- Si(100)-(2×1) surface with every surface dimer terminated by one Cl per atom, etch step (*Si)2(*SiCl)SiCl + HCl(g) → (*Si)2SiCl2 + *SiHCl (HCl breaking the Si-Si dimer bond), 1.18 nm^2 surface supercell: r2SCAN+rVV10 bond length of the newly formed Si–Cl bond in the product state 2.07 Å, bond length of the newly formed Si–H bond in the product state 1.50 Å
- F-43m GaAs with [Cd_Ga] = 1.4×10²¹ cm⁻³ (6.25% of Ga sites), neutral dopants in a periodic supercell, undoped r2SCAN lattice parameters, without SOC: TASK on r2SCAN geometries (remark: the same calculation in HSE06 missed its lab check) increase in the optical gap ΔEg,opt 0.543 eV, optical effective mass of holes m*_opt 0.447 m₀, bare plasma energy 2.06 eV
- amorphous InGaZnO4 with a low mass density of 5.53 g cm⁻³, O atom (bonded to 1 In, 1 Ga and 1 Zn; 3.34 Å from the defect) at interstitial H (charge -1; as H on metal; nearest metals In at 1.8 Å, In at 2.1 Å, Zn at 2.9 Å, In at 3.4 Å and In at 3.5 Å): r²SCAN (remark: such values missed their lab check; a learned potential made the glass; usually not the lowest form at this charge) ¹⁷O quadrupolar coupling constant C_Q 5.24 MHz, asymmetry ηQ of the quadrupole coupling tensor 0.46
- wurtzite Al0.67Sc0.33N containing 8.33 at.% boron relative to total cations, (0001) layer biaxially strained by 0%, one Al28Sc16B4N48 quasirandom cell, no configurational averaging: r2SCAN+rVV10 mean Z* of Al normal to the c axis 2.64 e, average Born effective charge of Al along the c axis 2.76 e, mean Z* of Sc normal to the c axis 3.11 e, average Born effective charge of Sc along the c axis 3.37 e, mean Z* of B normal to the c axis 2.38 e, average Born effective charge of B along the c axis 2.46 e
- clean (111) surface of copper, reaction Zr(NMe2)4 → Zr(NMe2)3* + NMe2* (Zr(NMe2)4 = tetrakis(dimethylamido)zirconium) at a full inhibitor layer of butanethiol (bound by BuSH → C4H9S* + ½ H2; 6.1 per nm²), less one molecule per cell,, 10 Pa gas pressure, 1.48 nm² cell: transition-state theory on r2SCAN+rVV10 (remark: not checked against measurements; a higher saddle may lie on the way; a product has no bond to the surface, and might desorb; a surface atom is drawn up, over an unknown barrier; an unconfirmed saddle; the product can fall back, so it assumes a further step that takes 1 s; with estimated vibrations) log10 of the site-normalized net reaction rate in s⁻¹ at 150 °C, with competing channels neglected -43.2, log10 of the site-normalized net reaction rate in s⁻¹ at 250 °C, with competing channels neglected -37.4, log10 of the site-normalized net reaction rate in s⁻¹ at 350 °C, with competing channels neglected -34.2
- the gas-phase dissociative ionization e⁻ + GaCl2(dmae) → GaCl(dmae)⁺ + Cl + 2 e⁻, dmae: 2-dimethylaminoethoxo: r2SCAN-D4//ωB97X-D3(BJ) (remark: not checked against measurements) thermochemical threshold Eth(0 K) 10.66 eV
- Ta(NH3)Cl3* → Ta(NH3)Cl2* + Cl* on the N-terminated ε-TaN(10-11) surface: rev-vdW-DF2 (remark: this method puts whole depositions too far uphill) reaction energy relative to isolated adsorbed species, without coadsorbate interactions -0.50 eV
- interstitial C near the interface of SiO2 on the polar faces of 4H-SiC, 4.5 Å into the amorphous SiO2 from interface 2, the C face, (000-1), of 4H-SiC against SiO2, bonded to 1 O + 1 Si at charge +2, bonded to 1 O + 2 Si at charge -2: TASK (remark: one site in one model; shallow levels aren't counted; includes a wider rearrangement of the stack) thermodynamically stable charge state with EF at the 4H-SiC valence band maximum 1 e, stable defect charge in the n-type limit (EF = E_CBM) of 4H-SiC -1 e
- dissociative electron attachment to gas-phase AlO(OH) forming OH⁻ and AlO: r2SCAN-D4//ωB97X-D3(BJ) (remark: not checked against measurements) thermochemical threshold Eth(0 K) 3.00 eV
- non-crystalline Si3N4 with 4.3 surface NH2 and 4.3 surface NH per square nanometer, RuO4 adsorbed on a full inhibitor layer of benzenethiol (bound by PhSH + NH2* → C6H5S* + NH3; 3.4 per nm²), 10 Pa gas pressure, 1.16 nm² cell: transition-state theory on rev-vdW-DF2//r2SCAN+rVV10 (remark: not checked against measurements; one patch of a glass that a learned potential made; the slab has a lower form; with estimated vibrations) log10 of the equilibrium fractional coverage by the intact molecule at 250 °C, ignoring reactions -9.3
- AlCl3F adsorbed on Al-terminated Al3Ti(110): rev-vdW-DF2 (remark: some starts fell apart, so it may be short-lived) d_min(Al–Ti), adsorbate Al to surface Ti 2.77 Å, shortest bond between an Al atom of the adsorbate and an Al atom of the surface 2.83 Å, d_min(Cl–Al), adsorbate Cl to surface Al 2.32 Å, d_min(F–Al), adsorbate F to surface Al 1.86 Å, longest intra-adsorbate Al-Cl bond length 2.53 Å, adsorbate Al–F bond length 1.90 Å
- silicon–carbon bond cleavage by the F⁻ ion in water for SiC or SiCO modeled as the cluster SiF3-CH2SiH3, 3 additional explicit water molecules, 1 M etchant, associative mechanism: r2SCAN-D4/SMD//B3LYP-D4 (remark: this method missed its lab check; no saddle was found, so a constrained structure stands in for it; in ωB97M-V/SMD it lies below a neighboring minimum, so is no barrier from that side) Gibbs energy of activation Δ‡G for TS1 measured from the isolated reactants (formation of the Si-F bond, 25 °C) 27.8 kJ/mol
- the aqueous equilibrium [Zn(H2O)6]²⁺ + N2H4 ⇌ [Zn(N2H4)(H2O)5]²⁺ + H2O, ligand, in any protonation state: hydrazine: LC-ωPBE-D3(BJ)/SMD//B3LYP-D4 with no outer waters (remark: the same calculation in ωB97M-V/SMD missed its lab check; the method's mean absolute error on like measurements is 8.8 log units) log10 K_assoc at T = 25 °C 4.3
- the reaction cyclo[C(C(CH3)2)CHCHC(CH2)CHCH]* + O* → cyclo[C(C(CH2)(CH3))CHCHC(CH2)CHCH]* + OH* on Ru(0001): RPBE//rev-vdW-DF2 (remark: the barrier may be too low, as DFT didn't follow the whole path) activation energy Ea (reference: reactants adsorbed separately) 1.15 eV
- a single Ir adatom at an A step (with a square microfacet), with Co in every second site of its edge, of Ir(111): RPBE (remark: the same calculation in r2SCAN+rVV10 missed its lab check on metal adatoms; the adatom is metastable, as it's lower once it enters or rearranges the surface; the added element's arrangement is assumed) adsorption energy at the step foot, relative to the free atom (negative = bound) -6.056 eV
- pristine molybdenum (110) substrate, surface Mo atom (bonded to H and 10 Mo; level with the adsorbate-free surface's top heavy atom; one of 2 alike) beside the adsorbed product of the step SiH4 → SiH3* + H*, at a coverage of 0.89/nm²: r2SCAN on r2SCAN+rVV10 geometries (remark: the product may have lower forms) ground-state Bader charge of Mo 0.07 e, q_Bader(Mo) with the core hole (hole charge included) -0.36 e
- B + Zn system (two neutral atoms in free space), energies in the center-of-mass system, collision at zero impact parameter, lowest state found: scalar-relativistic r2SCAN (remark: not checked against measurements) closest-approach distance at 1 eV 1.607 Å, closest-approach distance at 3 eV 1.440 Å, closest-approach distance at 10 eV 1.206 Å, closest-approach distance at 30 eV 0.958 Å, closest-approach distance at 100 eV 0.704 Å, closest-approach distance at 300 eV 0.516 Å
- gaseous BeH2, name: beryllium dihydride: r2SCAN-D4//ωB97X-D3(BJ) (remark: not checked against measurements) ionisation energy (vertical) 11.63 eV, IE_ad (cation made up of loosely associated fragments) 10.24 eV
- oxygen vacancy in amorphous In–Ga–Zn–O (In:Ga:Zn = 4:1:1), sample #5, 174 atoms: r²SCAN (remark: a learned potential made the glass; not checked against measurements; a lower path may be missing) percolation barrier for migration, referenced to the deepest site, charge +2 1.61 eV
- CH2NCH adsorbed on Si-terminated tetragonal WSi2(112): r2SCAN+rVV10//rev-vdW-DF2 (remark: the same calculation in rev-vdW-DF2 missed its lab check) energy of formation from CH4(g), NH3(g) and H2(g) 2.54 eV
- gaseous GaH3(thf), name: trihydrido(tetrahydrofuran)gallium: ωB97X-D3(BJ) zero-point energy correction 3.826 eV
- wurtzite-structure GaN containing 4.17 at.% strontium and 4.17 at.% zirconium relative to total cations, zero stress, one Ga44Sr2Zr2N48 special quasirandom structure (SQS): r²SCAN (remark: not checked against measurements) ε⊥^S (static, E ⊥ c) 10.27, ε33^S (static) 11.82
- CoH(PF3)2 adsorbed on Si-terminated CoSi2(111): rev-vdW-DF2 d_min(Co–Si), adsorbate Co to surface Si 2.42 Å, shortest bond between an Co atom of the adsorbate and an Co atom of the surface 2.74 Å, d_min(H–Co), adsorbate H to surface Co 1.71 Å, adsorbate Co–P bond length 2.09 Å, adsorbate F–P bond length 1.58 Å, adsorbate Co–H bond length 1.70 Å
- amorphous InGaZnO_x (In/Ga/Zn molar ratio 3/1/1), O atom (bonded to 4 In at 2.11 to 2.37 Å), pristine, quenched model 3: LAK on r2SCAN geometries (remark: such values missed their lab check; a learned potential made the glass) ¹⁷O quadrupolar coupling constant C_Q 1.06 MHz